LiZrRhPb (F-43m) was studied in DD-r²SCANH, where its calculated VBM–CBM gap equals 1.6 eV.
sodium indium ruthenium hydride (NaInRuH6) (#149) was studied in DFT (LDA), where its enthalpy of formation equals -0.3 eV per atom.
Within optPBE-vdW, niobium germanide (Nb2Ge3) (#139) (lattice parameters set to W2Ge3 values) is found to have a DOS near E_F (about ±0.2 eV) of 0.515 states/eV per atom.
Within PET-MAD-S 1.6 (machine-learned potential), the Al-Au-Cu compound Al4AuCu (#97) (remark: without LO-TO splitting) is found to have a highest Γ-point phonon frequency of 310 1/cm.
GaIn3As3Sb (P3m1) was studied in SevenNet-0+D3(BJ) (machine-learned potential), where its atomic volume equals 29 Å³ per atom.
PtPbPO6 (P312) was studied in r²SCAN+rVV10, where its atomic volume equals 12 Å³ per atom.
Within PET-OMat-S (machine-learned potential), TaPtCoAl (P4mm) is found to have an elastic constant C44 of 123.8 GPa, a Poisson's ratio (Hill) of 0.290, a longitudinal sound velocity v_l (polycrystalline) of 4.994 km s⁻¹, a polycrystalline transverse sound velocity of 2.715 km s⁻¹ and an elastic Debye temperature θ_D of 373.1 K.
Within DFT-PBEsol, Mg3STe2 (#44) (remark: without LO-TO splitting) is found to have a highest Γ-point phonon frequency of 325 1/cm.